First-principles data

* osmium tetrachloride [Cmmm], +1% isotropic strain within the (001) plane: r²SCAN+D3(BJ) largest atomic spin magnetic moment 1.423 μB, strain energy 0.118 meV atom⁻¹, average in-plane stress (tensile positive) 0.321 GPa
* neptunium tetrafluoride [I41/amd]: sX-LDA largest atomic spin magnetic moment 3.082 μB
* cubic rubidium manganese trichloride: HSE largest atomic spin magnetic moment 4.537 μB; vs lab value: RbMnCl3 (phase not stated): ordered moment = 3.9 μB (for Mn, 4.2 K, from (100)+(003)+(101) magnetic lines, neutron diffraction)
* CrCs4S4 [I-42m]: HSE largest atomic spin magnetic moment 2.149 μB
* Cl2CrF4La [I4/mmm], -1% isotropic strain within the (001) plane: HSE largest atomic spin magnetic moment 2.557 μB
* Cl3CoCuI [P1]: HSE largest atomic spin magnetic moment 2.585 μB
* Cl6CrCs2In [Fm-3m], in the Cs2InCrBr6 lattice: r²SCAN+rVV10 largest atomic spin magnetic moment 2.988 μB
* Ba2F6Fe [I4/mmm], (101)-layered antiferromagnetic order: r²SCAN largest atomic spin magnetic moment 3.667 μB, ΔE relative to the FM-initialized calculation -24.12 meV per Fe atom; vs lab value: Ba2F6Fe (I4/mmm): ordered moment = 3.46 μB (for Fe, 4.2 K)
* FeLa2LiO6 [R-3], -3% isotropic strain within the (11-20) plane: MVS (remark: not the ground state) largest atomic spin magnetic moment 2.657 μB
* BaEr2PdO5 [Immm]: HSEsol largest atomic spin magnetic moment 2.971 μB
* Rb2NiF4 [I4/mmm], spins parallel: EV93 largest atomic spin magnetic moment 1.738 μB
* Zr2VS4Te2 [Cm]: HSE03 largest atomic spin magnetic moment 1.759 μB